Computed values

| Crystal | Case | Functional | Remark | Isotropic part of the ²⁵Mg hyperfine tensor [MHz] | Anisotropic ²⁵Mg hyperfine coupling constant b (A∥ = a + 2b) [MHz] |
|---|---|---|---|---|---|
| rock salt MgO | Ag_Mg center, charge +2, spin 1/2, about D4h symmetry, nucleus: Mg with 6 O at 2.04 to 2.11 Å, 4.28 Å from the atom with the most spin, mean of 2 alike | DD-PBE0 on HSE06 geometries | the isotropic part lacks core polarization | -0.92 | -0.57 |